DFT results

According to r2SCAN+rVV10, Rb2PaSb2S6 (C2/m) has an energy above hull of 84 meV/atom, a cohesive energy of 4.07 eV/atom, a density of 4.25 g/cm³ and a formation energy with spin-orbit coupling of -1.098 eV/atom. According to r2SCAN + spin-orbit coupling, KAg$_{2}$Br$_{3}$ (Pmmn, #59) has a valence spin splitting of 0.00 meV, a valence spin splitting coefficient α of 0.00 eV Å, a conduction spin splitting of 0.00 meV and a conduction spin splitting coefficient α of 0.00 eV Å. According to r2SCAN, MgPd$_{6}$Si$_{4}$ (P$\bar{6}$m2, #187) has a unscreened plasma energy of free electrons of 4.14 eV, a least unscreened plasma energy over polarisations of 3.99 eV, a lowest plasmon of 17.76 eV, a plasmonic quality −ε1/ε2 at 633 nm of 0.05, a sunlight absorbed by an opaque piece of 41 % and a daylight through a 10 nm film of 28 %. According to r2SCAN, CsCN$_{7}$ (P2$_{1}$2$_{1}$2$_{1}$, #19) has a bulk over shear modulus of 1.98, a longitudinal sound speed of 2.67 km/s, a transverse sound speed of 1.47 km/s, a mean sound speed of 1.64 km/s, a Debye temperature of 192 K and a minimum lattice thermal conductivity of 0.49 W/(m K). According to r2SCAN, Sr$_{3}$Mg$_{2}$Zn$_{9}$ (Immm, #71) has an absorption of a small sphere in water (400 to 700 nm) of 17 μm²/μm³ and an absorption of a small sphere in water (700 to 1350 nm) of 3.8 μm²/μm³. At the r2SCAN+rVV10 level, Rb$_{2}$CmBr$_{6}$ (P$\bar{3}$m1, #164) shows a nearest neighbours (Cm–Br) of 2.79 Å and a nearest neighbours (Rb–Br) of 3.72 Å. According to r2SCAN, Mg4Ir3Zn (I4/mmm) has a unscreened plasma energy of free electrons of 5.24 eV, a least unscreened plasma energy over polarisations of 5.04 eV, a lowest plasmon of 15.12 eV, a plasmonic quality −ε1/ε2 at 633 nm of 0.67, a sunlight absorbed by an opaque piece of 33 % and a daylight through a 10 nm film of 27 %. At the r2SCAN+U+rVV10 level, TlSrTiCl$_{6}$ (Cc, #9) shows an electron density of states mass of 8.4 m_e, an effective density of conduction states at 300 K of 6.1e+20 per cm³, a distance to the next conduction band of its spin of 0.00 eV, a distance to the conduction bottom of the other spin of 0.59 eV, a hole mass of 6.8 m_e and a hole density of states mass of 4.1 m_e. According to r2SCAN+rVV10, C$_{24}$H$_{16}$Cu$_{2}$FeI$_{4}$N$_{8}$ (P$\bar{1}$, #2) has an elastic constant (C45) of -0.3 GPa, an elastic constant (C46) of -3.1 GPa and an elastic constant (C56) of 0.0 GPa. At the r2SCAN level, Ta$_{6}$VMo$_{5}$ (Immm, #71) shows an electrons per atom (filled shells, Ta 5d) of 3.9, a band centre from the Fermi level (filled shells, Ta 5d) of -2.06 eV, an electrons per atom (filled shells, V 3d) of 3.8, a band centre from the Fermi level (filled shells, V 3d) of -1.48 eV, an electrons per atom (filled shells, Mo 4d) of 5.4 and a band centre from the Fermi level (filled shells, Mo 4d) of -2.00 eV. At the r2SCAN+rVV10 level, Y$_{6}$As$_{2}$TeSe$_{3}$ (C2/m, #12) shows a mean Bader charge (Y) of 1.72 e, a mean Bader charge (As) of -2.03 e, a mean Bader charge (Te) of -1.47 e and a mean Bader charge (Se) of -1.60 e. At the r2SCAN level, Zn$_{3}$GaCr$_{8}$S$_{16}$ (R3m, #160) shows a band centre from the Fermi level (filled shells, Cr 3d) of -3.61 eV, an electrons per atom (filled shells, S 3p) of 4.8 and a band centre from the Fermi level (filled shells, S 3p) of -4.62 eV. At the r2SCAN+rVV10 level, C$_{18}$H$_{12}$N$_{2}$O$_{4}$Zn (P$\bar{1}$, #2) shows an electrons per atom (filled shells, C 2p) of 2.7, a band centre from the valence band top (filled shells, C 2p) of -4.87 eV, an electrons per atom (filled shells, O 2p) of 4.8 and a band centre from the valence band top (filled shells, O 2p) of -2.86 eV. At the r2SCAN level, Sn$_{2}$P (Cmcm, #63) shows a reflectance (450 nm) of 76 %, a reflectance (550 nm) of 75 %, a reflectance (633 nm) of 75 % and a reflectance (650 nm) of 75 %. According to r2SCAN, Y$_{2}$TaMnSi$_{2}$ (P$\bar{4}$m2, #115) has a magnetisation of 0.32 T and a spin polarisation at Fermi level of 19 %. At the r2SCAN+rVV10 level, C$_{16}$H$_{19}$NO$_{2}$ (C2, #5) shows a mean Bader charge (C) of 0.10 e, a mean Bader charge (H) of 0.12 e, a mean Bader charge (O) of -1.29 e and a mean Bader charge (N) of -1.20 e.